HSE06 predicts that the V_O–F_O pair in m-hafnium dioxide (ground-state structure at each charge state q) (remark: the supercell may bias an open shell's anisotropy; not checked against measurements) has a lowest principal value of the force dipole tensor at defect charge q = 0 (positive when it dilates the crystal) of -3.4 eV, an intermediate eigenvalue of the elastic dipole tensor in charge state 0 (positive for lattice expansion) of -1.4 eV and a largest principal value of the elastic dipole tensor in charge state 0 (positive for lattice expansion) of 3.8 eV.
HSE06 gives a Cl_i center in β-gallia (C2/m) (at the energy minimum of the migration path) (remark: a rival form or path lies close; not checked against measurements) a min eig(P_ij), elastic dipole tensor, q = -1, E_F − E_VBM = 0 (positive for expansion) of 15.0 eV, an intermediate principal value of the elastic dipole tensor (positive = expansive) for charge state -1, Fermi level at the VBM of 19.2 eV and a largest principal value of the elastic dipole tensor in charge state -1 with the Fermi level at the VBM (positive for lattice expansion) of 24.4 eV.
r2SCAN predicts that interstitial Si in 4H-SiC (P63mc) (in its lowest form at each charge) (remark: not checked against measurements) has a lowest principal value of the force dipole tensor at defect charge q = 0 (positive when it dilates the crystal) of 8.8 eV, an intermediate eigenvalue of the elastic dipole tensor in charge state 0 (positive for lattice expansion) of 17.6 eV and a largest principal value of the elastic dipole tensor in charge state 0 (positive for lattice expansion) of 38.7 eV.
DD-r2SCAN gives a Cd_In center in bixbyite indium sesquioxide (Ia-3) (ground-state structure at each charge state q) (remark: not checked against measurements) a min eig(P_ij), elastic dipole tensor, q = -1, E_F − E_VBM = 0 (positive for expansion) of 3.8 eV, an intermediate principal value of the elastic dipole tensor (positive = expansive) for charge state -1, Fermi level at the VBM of 5.2 eV and a largest principal value of the elastic dipole tensor in charge state -1 with the Fermi level at the VBM (positive for lattice expansion) of 5.3 eV.